At the r²SCAN+rVV10 level, rutile TiO2 with 2 Ti replaced by Sc and 1 oxygen vacancy in a supercell of 8 formula units (most stable of the arrangements considered, (110) epilayer, 0% equibiaxial strain, symmetry Imm2, ideal rutile lattice directions, a no longer than b) (remark: this method missed its lab check; for one orientation of the dopants; r2SCAN+rVV10 missed a lab check of how strain shifts anatase's soft mode; undoped rutile TiO2 comes out much too soft) shows an a-axis soft-mode frequency of 223 cm^-1, a soft phonon frequency for polarization along b of 223 cm^-1, a soft phonon frequency for polarization along c of 268 cm^-1, a Δε_soft/ε_ion along a of 0.51, a fraction of the b-axis ionic permittivity due to the soft mode of 0.51 and a Δε_soft/ε_ion along c of 0.42.
At the r²SCAN level, substitutional F on the O site adjacent to a H interstitial defect in β-Ga2O3 (charge 0, at a 3-fold site of O, C1 symmetry, local vibrational mode: the 3rd highest of 3, a bend or wag of H across its bonds to Ga and Ga) shows a harmonic vibrational frequency of 1039 cm^-1.